Crystal, Case, Theory, Remark, Result
amorphous Al50N50, "Cu interstitial defect (Cu(i)), mean value for the sites sampled", hybrid DFT (HSE06), this method failed its lab check in oxides; a learned potential made the glass; only 1 of 6 sites gave a value, Anderson effective correlation energy U for the +2 charge state 1.35 eV
amorphous Al18.18O63.64Zr18.18, "Ag interstitial defect (Ag(i)), mean value for the sites sampled", hybrid DFT (HSE06), this method failed its lab check; a learned potential made the glass, Anderson effective correlation energy U for the +1 charge state 3.63 eV; Anderson effective correlation energy U for the 0 charge state -0.48 eV